Simulation summary

1. CrTeS (space group F-43m): r2SCAN maximum phonon wavenumber 376 cm^-1, arithmetic mean of the phonon frequencies 185 cm^-1, Debye temperature from the mean lattice vibrational frequency 356 K, largest phonon band gap 36 cm^-1, phonon zero-point energy E_ZP 34.5 meV atom⁻¹, isochoric specific heat capacity (298 K) 0.325 J/g·K
2. Cd4Te3S (space group Pmn21): r²SCAN+rVV10 maximum phonon wavenumber 279 cm^-1, highest zone-center longitudinal optical phonon frequency 279 cm^-1, arithmetic mean of the phonon frequencies 118 cm^-1, Debye temperature from the mean lattice vibrational frequency 227 K, largest phonon band gap 94 cm^-1, phonon zero-point energy E_ZP 22.0 meV atom⁻¹
3. Sr5Bi2O2 (space group P4/mmm): r²SCAN+rVV10 maximum phonon wavenumber 398 cm^-1, arithmetic mean of the phonon frequencies 145 cm^-1, Debye temperature from the mean lattice vibrational frequency 277 K, largest phonon band gap 17 cm^-1, phonon zero-point energy E_ZP 26.9 meV atom⁻¹, isochoric specific heat capacity (298 K) 0.239 J/g·K
4. Sc2Rh4ZnGa (space group P4/mmm): r2SCAN maximum phonon wavenumber 300 cm^-1, arithmetic mean of the phonon frequencies 173 cm^-1, Debye temperature from the mean lattice vibrational frequency 331 K, largest phonon band gap 34 cm^-1, phonon zero-point energy E_ZP 32.1 meV atom⁻¹, isochoric specific heat capacity (298 K) 0.294 J/g·K
5. Y2CuAuO4 (space group P-6m2): r2SCAN maximum phonon wavenumber 729 cm^-1, highest zone-center longitudinal optical phonon frequency 729 cm^-1, arithmetic mean of the phonon frequencies 292 cm^-1, Debye temperature from the mean lattice vibrational frequency 560 K, largest phonon band gap 89 cm^-1, phonon zero-point energy E_ZP 54.3 meV atom⁻¹
6. Ni2MnGeO6 (space group R3): r²SCAN+U maximum phonon wavenumber 731 cm^-1, highest zone-center longitudinal optical phonon frequency 720 cm^-1, arithmetic mean of the phonon frequencies 398 cm^-1, Debye temperature from the mean lattice vibrational frequency 764 K, largest phonon band gap 16 cm^-1, phonon zero-point energy E_ZP 74.1 meV atom⁻¹
7. CdIn4P4S (space group R3m): r²SCAN+rVV10 maximum phonon wavenumber 346 cm^-1, highest zone-center longitudinal optical phonon frequency 345 cm^-1, arithmetic mean of the phonon frequencies 200 cm^-1, Debye temperature from the mean lattice vibrational frequency 383 K, largest phonon band gap 36 cm^-1, phonon zero-point energy E_ZP 37.1 meV atom⁻¹
8. Ba2Gd(CO3)2F3 (space group Pbcn): r2SCAN maximum phonon wavenumber 1585 cm^-1, arithmetic mean of the phonon frequencies 436 cm^-1, Debye temperature from the mean lattice vibrational frequency 836 K, largest phonon band gap 331 cm^-1, phonon zero-point energy E_ZP 81.0 meV atom⁻¹, isochoric specific heat capacity (298 K) 0.415 J/g·K
9. P (space group P-3m1): r²SCAN+rVV10 maximum phonon wavenumber 545 cm^-1, arithmetic mean of the phonon frequencies 287 cm^-1, Debye temperature from the mean lattice vibrational frequency 550 K, largest phonon band gap 141 cm^-1, phonon zero-point energy E_ZP 53.4 meV atom⁻¹, isochoric specific heat capacity (298 K) 0.670 J/g·K; vs experimental value: P (red): Debye temperature 325 K (0 K)
10. K4(CO3)2·3H2O (space group C2/c): r²SCAN+rVV10 maximum phonon wavenumber 3391 cm^-1, highest zone-center longitudinal optical phonon frequency 3391 cm^-1, arithmetic mean of the phonon frequencies 789 cm^-1, Debye temperature from the mean lattice vibrational frequency 1513 K, largest phonon band gap 1419 cm^-1, phonon zero-point energy E_ZP 146.7 meV atom⁻¹
11. RbCuO (space group I4/mmm): r2SCAN maximum phonon wavenumber 635 cm^-1, highest zone-center longitudinal optical phonon frequency 635 cm^-1, arithmetic mean of the phonon frequencies 219 cm^-1, Debye temperature from the mean lattice vibrational frequency 421 K, largest phonon band gap 228 cm^-1, phonon zero-point energy E_ZP 40.8 meV atom⁻¹
12. Np(IO3)4 (space group P42/n): r²SCAN+rVV10 maximum phonon wavenumber 834 cm^-1, highest zone-center longitudinal optical phonon frequency 833 cm^-1